First-principles data

With GFN1-xTB (tight binding), we obtain for CoNi₃Si₄ in R3 (biaxially strained by +3% in the (0001) plane) (remark: doubtful: it relaxed to a cell whose proportions differ from the given one's by over 8%) a volume of 13.4 Å³ per atom.
With mBJ, we obtain for ordered AlP₀.₇₅As₀.₂₅ in P-4m2 (biaxially strained by +2.25% in the (001) plane) a calculated band gap of 2.13 eV.
Calculations on CuIn2SnO6 in P-6m2 (at 10 GPa) with r²SCAN+rVV10 yield a calculated band gap of 0.00 eV.
With PET-OMat-S (machine-learned potential), we obtain for FeCo₃Ni₃Ge in P4mm (ε_[100] = -2.4%, uniaxial) an energy relative to the unstrained cell of 2.445 meV/atom and a uniaxial stress, positive in tension of -2.816 GPa.
With GFN1-xTB (tight binding), we obtain for Mo₄SSe₆Te in Pm (+4.5% strain along [010], no Poisson relaxation) (remark: doubtful: it relaxed to a cell whose proportions differ from the given one's by over 8%) an energy relative to the unstrained cell of 14.23 meV/atom and a uniaxial stress, positive in tension of 4.817 GPa.
Calculations on FeCoPt in C2/m with GGA-PBEsol yield a net moment of 1.58 μB per atom.
Calculations on MnFe2Ni9 in P4/mmm (-1% biaxial strain in the (001) plane) with WC yield a density of states within about 0.4 eV of the Fermi level of 0.790 states/eV per atom, a spin polarisation near the Fermi level of -34.43 % and a largest spin moment on one atom of 3.257 μB.
With PBE0@PBE, we obtain for ordered W₀.₅Mo₀.₅O₃ in Amm2 (+3% strain along [010], no Poisson relaxation) a calculated smallest direct gap of 3.954 eV.
Calculations on Sr₂TiMnO₆ in P4/mmm (ε_[100] = -1%, uniaxial) with LDA (remark: not the ground state) yield a volume of 11.0 Å³ per atom.
With r²SCAN+rVV10, we obtain for PAsO4 in Pnma (-2.4% biaxial strain in the (001) plane, other dimensions held) (remark: without LO-TO splitting) a top optical phonon of 1260 cm⁻¹.
Calculations on YSc2InN4 in P2/m with GGA-PBE yield a volume of 12.8 Å³ per atom.
With GGA-PBEsol, we obtain for Na₂MgGeO₄ in C2/m (biaxially strained by +3% in the (001) plane) a longest distance from Ge to its first shell of neighbours of 2.033 Å and a strain normal to the (001) plane of -1.205 %.